hexagonal W<sub>2</sub>N<sub>3</sub> by r2SCAN => volume per atom 11.5 Å^3/atom
CdZn<sub>2</sub>Te<sub>3</sub> in No. 9 by r2SCAN => formation energy -0.56 eV per atom
KAlTe<sub>2</sub> (110) surface in No. 140 by r2SCAN (remark: may be polar) => surface energy γ 0.76 J m⁻²
monoclinic BaBiO<sub>3</sub> in No. 12 by r²SCANh => calculated minimum direct band gap 1.94 eV, density 7.97 g/cm³, energy relative to competing phases -22 meV per atom; vs experiment: BaBiO3 (orthorhombic): density 7.88 g/cm³